Simulation summary

crystal	space group	system	functional	remark	result	lab value
AuBa₂O₄	I4/mmm, No. 139	-	DFT (PBEsol)	-	V/N 16.0 Å^3/atom	-
PuCl3	P63/m	(0001) surface, 6.2 Å film	LDA+U	-	total magnetic moment per atom 1.25 μB per atom	-
Ni₄LaCaGe₂	P6̄m2, No. 187	-	DFT (r2SCAN)	-	lattice parameter along the a axis 4.085 Å; c lattice constant 9.813 Å; density ρ 6.546 g/cm³; nearest-neighbor distance averaged over all atoms 2.507 Å; shortest interatomic distance 2.386 Å	-
Pb₇STe₆	P1̄, No. 2	Pb_{Te}⁰ defect (site 2 of 3), 28-atom cell, chemical potentials of the pure elements	rev-vdW-DF2	doubtful: it includes the strain energy of another functional's geometry	E_f 2.27 eV	-
NbMnCoGa	-	(110) film, about 10 Å thick, with Fe for the outermost Co	DFT (PBEsol)	-	total magnetic moment per atom 0.40 μB per atom	-
CdHgTe2	Pnma	(001) surface, 12.1 Å film	DFT (LDA)	-	ionization potential 4.89 eV	-
InRu₃Ta₂	P4/mmm, No. 123	In_{Ru}⁰ defect (next to 6 Ru and 8 Ta), 24-atom cell, chemical potentials of the pure elements	PET-OMAD-S (machine-learned potential)	-	E_f 2.66 eV	-
(010)-oriented Bi₂PdCs₂ surface	Cmcm, No. 63	film 7.6 angstroms in thickness	hybrid DFT (HSE06)	-	E_vac − E_CBM 1.65 eV	-
Pd₂SeS₃	Pc, No. 7	2D sheet, layer count 3	rVV10	-	E_vac − E_CBM 5.01 eV	-
ZnInAsSe	R3m	(11-20) surface, 4.2 Å film	hybrid DFT (HSE06)	-	nearest-neighbor distance averaged over all atoms 2.453 Å; height difference between the highest and lowest nuclei in the film 2.890 Å; shortest interatomic distance 2.411 Å	-
(100)-oriented Mo₄V₃ surface	I4/mmm, No. 139	film 7.6 angstroms in thickness	DFT (r2SCAN)	-	nearest-neighbor distance averaged over all atoms 2.539 Å; height difference between the highest and lowest nuclei in the film 6.090 Å; shortest interatomic distance 2.483 Å	-
(100)-oriented Y₂Sb surface	I4/mmm, No. 139	film 4.4 angstroms in thickness	hybrid DFT (HSE06)	-	density of electronic states g(E) within roughly 0.2 eV on either side of the Fermi level 1.133 states/eV per atom	-
Li₂NaAsO₄	Pmn2₁, No. 31	Cl_{O} defect (site 2 of 3), substitution level 1/16	OFR2	-	total spin moment ms of the cell 1 μ_B; maximum atom-resolved spin moment 0.252 μ_B	-
SnHgK₂Se₄	I4̄2m, No. 121	Au_{Hg} defect, substitution level 1/4	hybrid DFT (HSE06)	-	calculated largest spacing between adjacent energy levels near the Fermi level 1.611 eV; calculated energy gap between occupied and unoccupied states 0.000 eV; total spin moment ms of the cell 1 μ_B; maximum atom-resolved spin moment 0.216 μ_B	undoped SnHgK2Se4 (tetragonal): band gap 2.01 eV
Sn4Si4C3Ge5	P1	As substituting for Ge (site 1 of 5), 1 in 10	MACE-MPA-0 (machine-learned potential)	-	substitution energy E_sub -0.35 eV	-
Sb3Se4	C2/m	-	r2SCAN+D3(BJ)	-	calculated E_gap 0.00 eV	-
Zn₂AgMgSe₄	I4̄2m, No. 121	-	r2SCAN+SOC	-	density of electronic states g(E) within roughly 0.4 eV on either side of the Fermi level 0.500 states/eV per atom	-
Mg2BrI3	Pm	sheet, 2 layers	HSEsol	doubtful	electron effective mass m* 0.40 m0	-
Pd₂PtZr	P4/mmm, No. 123	Hf_{Zr} defect, substitution level 1/8	DFT (r2SCAN)	-	lattice parameter along the a axis 3.982 Å; c lattice constant 4.047 Å; doped-site bond distance d_avg, averaged over the 12 nearest neighbours 2.825 Å; relative change in mean atomic volume -0.151 %	-
(110)-oriented InZnHf₂ surface	P4/mmm, No. 123	film 4.3 angstroms in thickness	DFT (PBEsol)	-	surface formation energy 1.66 J/m2	-
murdochite-type MnMg₆O₈	-	-	hybrid DFT (HSE06)	-	calculated largest spacing between adjacent energy levels near the Fermi level 4.345 eV; calculated energy gap between occupied and unoccupied states 4.345 eV; maximum atom-resolved spin moment 2.779 μ_B	-
Ag2TeI4	I4/m	(100) surface, 12.0 Å film	HLE17	-	E_vac − E_CBM 6.48 eV	-
CeBaN₂	P6₃/mmc, No. 194	Nᵢ⁰ defect, supercell of 32 atoms	DD-r2SCANH	-	calculated largest spacing between adjacent energy levels near the Fermi level 0.550 eV; calculated energy gap between occupied and unoccupied states 0.000 eV; total spin moment ms of the cell 1 μ_B; maximum atom-resolved spin moment 0.231 μ_B	-
Nb4VTl	Amm2	-	DFT (PBEsol)	-	density of electronic states g(E) within roughly 0.4 eV on either side of the Fermi level 0.925 states/eV per atom; largest normal-mode wavenumber at the simulation cell's Brillouin-zone center 255.1 cm⁻¹; mixing enthalpy with respect to Cmmm V₅Tl and Cmmm Nb₅Tl 45.46 meV atom⁻¹	-